Task: estimate the r²SCAN result for an O atom (bonded to 2 In, 1 Ga and 1 Zn; 3.42 Å from the defect) at an O vacancy (charge +2; the missing O was bonded to 1 In, 1 Ga and 1 Zn; nearest metals Zn at 1.7 Å, In at 2.3 Å, Ga at 2.3 Å, Ga at 3.3 Å and Zn at 3.5 Å) in low-density a-InGaZnO$_4$ (ρ = 4.75 g/cm³) (remark: such values missed their lab check; a learned potential made the glass).
Answer: NQCC C_Q for ¹⁷O 3.08 MHz and asymmetry parameter η of the electric field gradient tensor 0.46